compound & symmetry & system & method & binding energy (positive if they attract) (Ga_Ge(0) + Si_Ge(0) + h⁺ → Ga_Ge–Si_Ge(+1)) [eV] & binding energy (positive if they attract) (Ga_Ge(0) + Si_Ge(0) → Ga_Ge–Si_Ge(0)) [eV] & binding energy (positive if they attract) (Ga_Ge(-1) + Si_Ge(0) → Ga_Ge–Si_Ge(-1)) [eV] \\
\hline
rutile GeO2 & P42/mnm & Ga on Ge's site next to Si on Ge's site & HSE06 & 0.19 & 0.16 & 0.05 \\